Computed values

| Formula | Symmetry | System | Theory | Remark | Result |
|---|---|---|---|---|---|
| gaseous CoCp(C4H6) | - | name: (butadiene)(cyclopentadienyl)cobalt | binary-encounter-Bethe (BEB) theory on Hartree-Fock orbitals with an ωB97M-V threshold | not checked against measurements; its ionization threshold is unsure | electron-impact ionization rate coefficient (Maxwellian electrons, kT = 2 eV) 1.5e-15 m³/s; electron-impact ionization rate coefficient (Maxwellian electrons, kT = 3 eV) 8e-15 m³/s; electron-impact ionization rate coefficient (Maxwellian electrons, kT = 5 eV) 3.9e-14 m³/s; electron-impact ionization rate coefficient (Maxwellian electrons, kT = 10 eV) 1.7e-13 m³/s |
| monoclinic O₂Zr | P2₁/c | W incorporated on the Zr sublattice, charge 0, spin 1, about C1 symmetry, nucleus: O with 3 Zr at 2.17 to 2.28 Å and 1 W at 2.20 Å, 2.2 Å from the atom with the most spin | DD-PBE0 on HSE06 geometries | - | isotropic ¹⁷O hyperfine coupling a 0.77 MHz; axial ¹⁷O hyperfine coupling b (A∥ = a + 2b) 1.82 MHz; quadrupole coupling eQVzz/h of ¹⁷O -1.63 MHz; net spin on the atom (in its Voronoi cell) 0.038 electrons |
| GaAs (F-43m) with Pb on 3.12% of the Ga sites (6.9×10²⁰ cm⁻³) | - | periodic array of neutral dopants, at the undoped r2SCAN lattice | r2SCAN meta-GGA | - | mean linear lattice strain if the cell were freed 0.504 %; linear lattice strain per dopant density 7.35 Å³ |
| monoclinic HfO2 | P21/c | N on O's site next to Sr on Hf's site, in its lowest form at each charge | HSE06 hybrid DFT | not checked against measurements | lowest principal value of the elastic dipole (positive if it expands the crystal) (charge +3, Fermi level at the valence band top) 11.8 eV; middle principal value of the elastic dipole (positive if it expands the crystal) (charge +3, Fermi level at the valence band top) 22.7 eV; highest principal value of the elastic dipole (positive if it expands the crystal) (charge +3, Fermi level at the valence band top) 26.8 eV |
| Al(Me-amd)(CH3)2 adsorbed on Al-terminated NiAl(100) | - | Me-amd: N,N'-dimethylacetamidinate | r2SCAN+rVV10//rev-vdW-DF2 | the same calculation in rev-vdW-DF2 missed its lab check on binding energies; some starts fell apart, so it may be short-lived | harmonic free energy of adsorption at 10 Pa (200 °C) -1.60 eV; harmonic free energy of adsorption at 10 Pa (300 °C) -1.23 eV; harmonic free energy of adsorption at 10 Pa (400 °C) -0.87 eV |
| α-Al2O3 | R-3c | Ge on Al's site, net spin 0 μB at charge +1 and 1 μB at charge 0 | DD-r2SCAN | one charge is never the lowest (negative U) | mass-weighted displacement ΔQ between the charge states (+1/0) 1.93 amu^½ Å; largest displacement of an atom between the charge states (+1/0) 0.20 Å |
| diamond (110) face with all other surface sites capped by H atoms | - | reaction SiH2(g) → SiH2* (addition to dangling bonds; the Si atom bridges the two sites) at two bonded surface atoms (bare C and bare C), A = 1.07 nm² per surface cell | r2SCAN+rVV10 | a structure isn't fully relaxed | zero-point correction to the reaction energy (from the separated reactants to the product) 0.23 eV |
| tetragonal (P42/nmc) HfO₂ co-doped with 3.12 at.% Y and 3.12 at.% V (cation basis) | - | zero pressure, one Hf₃₀YVO₆₄ SQS | r2SCAN+rVV10 | the tetragonal cell is distorted, and is tetragonal only on average | effective coordination number of Y 7.7; mean bond length of Y 2.311 Å; effective coordination number of Hf 6.5; mean bond length of Hf 2.129 Å; effective coordination number of V 4.0; mean bond length of V 1.733 Å |